Computed values

We ran r2SCAN on ZrNi6Ge6 [No. 191] and found that its resistivity times mean free path along worst axis is 16.0 ×10⁻¹⁶ Ω m².
When Pt2AgAu [No. 12] is calculated with r2SCAN, the resistivity times mean free path along worst axis is 11.9 ×10⁻¹⁶ Ω m².
We ran r2SCAN on CrPt9Zn2 [No. 123] and found that its resistivity times mean free path along worst axis is 13.7 ×10⁻¹⁶ Ω m².
We ran r2SCAN on Mg4TiZn5 [P4/mmm] and found that its resistivity times mean free path along worst axis is 15.0 ×10⁻¹⁶ Ω m².